Simulation summary

## pyridine adsorbed on α-cristobalite SiO2(101) with 2.4 OSiMe3 and 2.4 OH per nm², coverage 0.61 per nm², intact
r2SCAN+rVV10 results
remark: not checked against measurements; one of several forms of this termination
E_slab+ads − E_slab − E_ads,free: -0.79 eV

## CF3COOH/α-Al2O3(0001) adsorption system, bare surface, coverage 0.73 per nm², intact
ωB97M-V//r2SCAN+rVV10 results
remark: not checked against measurements; at best metastable, as a reacted form is lower in r2SCAN+rVV10; a bond of the surface opens
E_slab+ads − E_slab − E_ads,free: -1.34 eV

## NO adsorbed on Si(111), with one H on each top Si atom, coverage 0.87 per nm², intact
ωB97M-V//r2SCAN+rVV10 results
remark: not checked against measurements; at best metastable, as a reacted form is lower in r2SCAN+rVV10
E_slab+ads − E_slab − E_ads,free: -0.09 eV

## SiCl4 adsorbate on a clean amorphous HfO2 substrate, coverage 0.84 per nm², intact
rev-vdW-DF2//r2SCAN+rVV10 results
remark: not checked against measurements; one small patch, and a learned potential made the glass; at best metastable, as a reacted form is lower in r2SCAN+rVV10
E_slab+ads − E_slab − E_ads,free: -1.26 eV